First-principles data

Compound & Space group & System & Theory & Result \\
\hline
MgBeSi$_{2}$N$_{4}$ & P2$_{1}$ & - & DFT (r2SCAN) & crystallographic density D$_{x}$ 3.19 g cm⁻³; cohesion energy 5.58 eV atom⁻¹ \\
CeCu2Si2 & I4/mmm & non-spin-polarized & DFT (r2SCAN) & crystallographic density D$_{x}$ 6.66 g cm⁻³; cohesion energy 4.81 eV atom⁻¹; total density of states (TDOS) at E$_{F}$ 0.636 per eV per atom \\
Cs$_{2}$P$_{3}$ & R-3c & - & r2SCAN+rVV10 & crystallographic density D$_{x}$ 3.48 g cm⁻³; energy above the convex hull of competing phases 19 meV/atom; cohesion energy 3.04 eV atom⁻¹ \\
Ti2Al & P63/mmc & - & DFT (r2SCAN) & crystallographic density D$_{x}$ 4.13 g cm⁻³; energy above the convex hull of competing phases 5 meV/atom; cohesion energy 4.66 eV atom⁻¹; total density of states (TDOS) at E$_{F}$ 1.00 per eV per atom \\
Cs$_{2}$AgFeCl$_{6}$ & Fm-3m & - & r2SCAN+U+rVV10 & crystallographic density D$_{x}$ 4.03 g cm⁻³; energy above the convex hull of competing phases -21 meV/atom \\
PdF$_{3}$ & R-3 & - & DFT (PBE) & crystallographic density D$_{x}$ 4.84 g cm⁻³; energy above the convex hull of competing phases -105 meV/atom; cohesion energy 3.06 eV atom⁻¹ \\
La$_{2}$YbO$_{4}$ & Fd-3m & - & DFT (r2SCAN) & crystallographic density D$_{x}$ 6.65 g cm⁻³; cohesion energy 6.42 eV atom⁻¹ \\
Pt3Cd4Ga2 & I4/mmm & - & DFT (r2SCAN) & crystallographic density D$_{x}$ 10.75 g cm⁻³; energy above the convex hull of competing phases 51 meV/atom; cohesion energy 3.43 eV atom⁻¹; total density of states (TDOS) at E$_{F}$ 0.38 per eV per atom \\